Simulation summary

## vacuum-separated ZrO2 (111) slab containing 5 cation planes and constructed from the non-centrosymmetric orthorhombic structure (space group Pca2_1), polar axis [001], positive face: F⁻ added, negative face: O → F, 2 each per 46 Å²
LDA on r²SCAN+rVV10 geometries results
remark: not checked against measurements; includes the effect of the field from its faces' net charge
surface excess energy per unit area, averaged over the top and bottom surfaces and referenced to the crystal and free HF and H2O at 0 K: 0.440 J/m2
energy measured from bulk monoclinic (P21/c) and reservoirs of free HF and H2O at 0 K: 165.7 meV per cation
E(modified film + released H2O) − E(bare film + consumed HF), per pair of charges added to the faces: -3.125 eV

## sublimation 1/2 Cu2(C5H10NSe2)4(s) → CuC10H20N2Se4(g) (C5H10NSe2 has SMILES CCN(CC)C(=[Se])[Se-]), molecular crystal, SG P21/c, 2 f.u./primitive cell
PBE0-D4//rev-vdW-DF2 results
remark: the same calculation in rev-vdW-DF2 missed its lab check on differences between like compounds
E_sub (no ZPE or thermal corrections): 170.5 kJ/mol
enthalpy of sublimation at 298 K, estimated as the static sublimation energy minus 2RT: 165.5 kJ/mol